First-principles data

According to DFT (r2SCAN), TiMnCo4Ge2 (01-15) in R-3m has a surface energy γ of 2.3 J m-2.

According to DFT (PBEsol), the (100) surface of V8ReGe in P2/m has a surface energy γ of 2.6 J m-2.

According to r2SCAN+rVV10, CuFe2GeC2O4F12 (100) in C2/c has a surface energy γ of 0.5 J m-2.

According to DFT (r2SCAN), YCoSi2 (131) in Cmcm (spin-unpolarized) has a surface energy γ of 1.5 J m-2.